Calculated properties

A surface Zr atom (bonded to 6 O, and to O of the adsorbate; 1.1 Å below the adsorbate-free surface's top heavy atom) beside intact adsorbed N2O on bare (-111) surface of monoclinic ZrO2 (surface concentration Γ = 0.75 nm⁻²) was studied in HSE06 ΔSCF on r²SCAN+rVV10 geometries (remark: its lab check passed, but had no case like this; its calibration, in a metal, may not carry over; less sure for a transition metal in a compound), where its EB(Zr 3d5/2) (adsorbate-free surface E_vac = 0, calibrated to one experimental line) equals 187.00 eV.